Formula	Case	Functional	Remark	Gibbs energy of reaction Δ<sub>r</sub>G (25 °C, all partial pressures 1 bar) [eV]	Gibbs energy of reaction Δ<sub>r</sub>G (400 °C, all partial pressures 1 bar) [eV]	Gibbs energy of reaction Δ<sub>r</sub>G (900 °C, all partial pressures 1 bar) [eV]
a-SiCN:H with 39 at.% H (modeled as Si<sub>36</sub>N<sub>22</sub>C<sub>28</sub>H<sub>54</sub>)	reaction Si-C + CH3OH → Si-OCH3 + H-C of one molecule with one Si-C bond, one typical bond, r = 1.89 Å, θ(Si–C–X) = 107°/110°/115°, nearest neighbors of attacked Si: 3 N and 1 C, of leaving C: 2 H and 2 Si	r2SCAN+rVV10	this method missed its lab check on reaction energies; the glass is a bond-switching model	0.95	1.68	2.61